Calculated properties

BaB2GeO6 (space group R-3)
functional: PET-OMat-S (machine-learned potential)
lowest zone-center optical phonon frequency (negative if imaginary): 89.78 cm^-1
average lattice thermal conductivity at 300 K: 4.798 W/mK
phonon thermal conductivity perpendicular to the c-axis at 300 K: 5.513 W/mK
κph ∥ c at 300 K: 3.368 W/mK
direction-averaged lattice contribution to the thermal conductivity at 300 K with every element isotopically pure: 4.852 W/mK

La2NiO2 (space group I4/mmm)
functional: HSE06
lowest zone-center optical phonon frequency (negative if imaginary): 78.25 cm^-1